| compound | symmetry | functional | theoretical VBM–CBM gap [eV] |
|---|---|---|---|
| monoclinic CSi3 | Cm, no. 8 | PBEsol | 0.00 |